Calculated properties

## cleavage of the Si–N bond of the silicon nitride cluster model SiF<sub>3</sub>-NH<sub>2</sub> by H<sub>3</sub>PO<sub>4</sub> in aqueous solution, 3 additional explicit water molecules, 1 M etchant, associative mechanism
r2SCAN-D4/SMD//B3LYP-D4 results
remark: this method missed its lab check; another path, with a much lower barrier, may be taken instead; ωB97M-V's Si-N barriers are far below those from measured etch rates
overall free-energy barrier ΔG‡ (25 °C, largest climb from the reactants or any earlier minimum): 65.6 kJ mol⁻¹
per-bond log10 TST rate (rate in s⁻¹) for 1 M etchant at T = 25 °C: 1.3